Simulation summary

At the WC level, RuCo (space group Pm-3m) shows a density of states N(E) averaged over approximately E$_{F}$ ± 0.2 eV of 1.695 states/eV per atom, a mean carrier speed at the Fermi energy of 3.204 10⁵ m/s, a spin polarization around the Fermi energy of -50.35 % and a maximum local spin moment of 1.313 μB.
At the revPBE level, cubic AgLa (space group Pm-3m) shows a density of states N(E) averaged over approximately E$_{F}$ ± 0.2 eV of 1.067 states/eV per atom, a mean carrier speed at the Fermi energy of 4.648 10⁵ m/s, an isotropically averaged Drude plasma energy of 5.187 eV and a ⟨ρλ⟩ (orientational average) of 10.22 10⁻¹⁶ Ω m².
At the WC level, orthorhombic VTaTi$_{2}$Si$_{4}$ (space group Pmm2) shows a density of states N(E) averaged over approximately E$_{F}$ ± 0.2 eV of 0.614 states/eV per atom.
At the DFT (LDA) level, cubic HgCsBr$_{3}$ (space group Pm-3m) (at 0.5 GPa) shows a density of states N(E) averaged over approximately E$_{F}$ ± 0.2 eV of 0.161 states/eV per atom.